Calculated properties

Q: What does r²SCAN+rVV10 give for the reaction Ta(NMe2)5 → Ta(NMe2)4* + NMe2* (dissociative adsorption) on fully dehydroxylated α-quartz SiO$_{2}$(0001) surface terminated by siloxane bridges (in-plane supercell area of 1.44 nm²) (remark: another bond may react more easily; may be largely strain; charges from the smooth valence density)?
A: The net Bader charge on the gas-derived atoms with the products adsorbed is 0.06 e.

Q: What does HSE06 on r²SCAN geometries give for an O atom (bonded to 1 In and 3 Zn; 3.62 Å from the defect) at an O vacancy with one H 2.7 Å away (charge -1; as H on metal; the missing O was bonded to 4 Zn; the metals nearest to the vacant site are Zn at 1.6 Å, Zn at 1.7 Å, Zn at 1.7 Å, Zn at 2.8 Å and Zn at 3.1 Å) in indium zinc oxide (amorphous, 1 In per 5 Zn) (remark: such values missed their lab check; a learned potential made the glass; metals trap two of the electrons, and in HSE06 such forms are almost never as stable as charge +1)?
A: The electric quadrupole coupling constant C_Q of the O-17 nucleus is -2.70 MHz.